We ran MACE-MPA-0 (machine-learned potential) on cubic Br3 K1 Yb1 in Pm-3m (-0.75% biaxial strain in the (111) plane) and found that its energy relative to the unstrained structure is 0.433 meV/atom and its direction-averaged in-plane stress σip (positive for tension) is -0.250 GPa. We ran PET-OMAD-S (machine-learned potential) on rhombohedral Cu2 Ga1 Pd1 Sc4 in R-3m (+1% biaxial strain in the (11-20) plane, other dimensions held) and found that its energy relative to the unstrained structure is 2.277 meV/atom and its direction-averaged in-plane stress σip (positive for tension) is 2.079 GPa. We ran rSCAN on rock-salt TaC (+1.6% biaxial strain in the (001) plane) (remark: doubtful) and found that its energy relative to the unstrained structure is 14.64 meV/atom. We ran PET-MAD-S 1.6+D3(BJ) (machine-learned potential) on POI3 in Pmn21 (+1.5% uniaxial strain along [001]) and found that its energy relative to the unstrained structure is 0.188 meV/atom and its uniaxial stress (tension positive) is 0.103 GPa.